{"formula": "ordered CuIn₀.₅Al₀.₅Se₂", "sg": "I4̄", "case": "+0.75% biaxial strain in the (001) plane", "xc": "HSE", "remark": "without LO-TO splitting", "highest phonon wavenumber at q = 0 (without LO–TO splitting) [cm⁻¹]": 348}
{"formula": "CaCd₂Sb₂", "sg": "P3̄m1", "xc": "GGA-PBEsol", "remark": "without LO-TO splitting", "highest phonon wavenumber at q = 0 (without LO–TO splitting) [cm⁻¹]": 164}
{"formula": "IrAgCuAl", "sg": "F4̄3m", "xc": "PET-OMat-S (machine-learned potential)", "remark": "without LO-TO splitting", "highest phonon wavenumber at q = 0 (without LO–TO splitting) [cm⁻¹]": 268}
{"formula": "InSiS₃", "sg": "P3̄1m", "case": "+0.5% biaxial strain in the (0001) plane", "xc": "HSE06+D3", "remark": "without LO-TO splitting", "highest phonon wavenumber at q = 0 (without LO–TO splitting) [cm⁻¹]": 605}